DFT (PBEsol) predicts that Fe5Ir (P4/mmm) has a density of states within about 0.2 eV of the Fermi level of 1.063 states/eV per atom, a spin polarisation near the Fermi level of 12.38 %, a shear modulus (Hill average) of 103.8 GPa, a Young's modulus (Hill average) of 266.6 GPa, an elastic constant C11 of 284.4 GPa and an elastic constant C12 of 131.5 GPa.
optB86b-vdW gives Nb4Ru5Ir (P-1) a density of states within about 0.2 eV of the Fermi level of 0.668 states/eV per atom.
DFT (PBEsol) gives a thin film exposing the (10-10) face of GdPdSb (thickness t ≈ 8 Å) a density of states within about 0.2 eV of the Fermi level of 0.261 states/eV per atom, a spin polarisation near the Fermi level of 39.40 % and a largest spin moment on one atom of 6.965 μB.
vdW-DF2 gives the (101) facet of Y2NiAl4Si2 (I4/mmm) (8.0 Å thick layer) (remark: doubtful) a density of states within about 0.2 eV of the Fermi level of 0.497 states/eV per atom.
DFT (PBEsol) gives the (100) surface of MgLaZn2In (I-4m2) (6.6 Å film) (remark: doubtful) a density of states within about 0.2 eV of the Fermi level of 0.866 states/eV per atom.
HSE06 hybrid DFT predicts that the (001) facet of ScZnIn2 (Cmcm) (12.4 Å thick layer) has a density of states within about 0.2 eV of the Fermi level of 0.565 states/eV per atom.
HSE03 predicts that FeIr2Rh (I4/mmm) has a density of states within about 0.2 eV of the Fermi level of 0.577 states/eV per atom, a spin polarisation near the Fermi level of -8.23 % and a largest spin moment on one atom of 3.556 μB.
r2SCAN+rVV10 gives the (110) facet of Y3PdCu2 (P4/mmm) (7.3 Å thick layer) a density of states within about 0.2 eV of the Fermi level of 0.781 states/eV per atom.
DFT (PBEsol) gives the (100) facet of V5Al3 (I-4m2) (5.5 Å thick layer) a density of states within about 0.2 eV of the Fermi level of 1.138 states/eV per atom.
r2SCAN meta-GGA gives the (10-11) surface of Ta5Nb2Co6 (R-3m) (12.6 Å film) a density of states within about 0.2 eV of the Fermi level of 1.141 states/eV per atom.
TM gives the (010) facet of TaNiP (Pnma) (3.6 Å thick layer) a density of states within about 0.2 eV of the Fermi level of 0.592 states/eV per atom.
r2SCAN+rVV10 predicts that InAu2Sb (Pmmn) has a density of states within about 0.2 eV of the Fermi level of 0.308 states/eV per atom.
WC gives the (110) facet of VW3 (Fm-3m) (6.6 Å thick layer) (remark: doubtful) a density of states within about 0.2 eV of the Fermi level of 1.066 states/eV per atom.
DFT (PBEsol) predicts that the (110) facet of Sc3Pt2In (P4/mmm) (9.3 Å thick layer) has a density of states within about 0.2 eV of the Fermi level of 0.654 states/eV per atom.
r2SCAN meta-GGA predicts that the (0001) surface of Hf6In2N (P-3m1) (20.4 Å film) has a density of states within about 0.2 eV of the Fermi level of 0.966 states/eV per atom.
r2SCAN meta-GGA predicts that the (010) facet of Hf3PTe3 (P2_1/m) (5.7 Å thick layer) has a density of states within about 0.2 eV of the Fermi level of 0.345 states/eV per atom.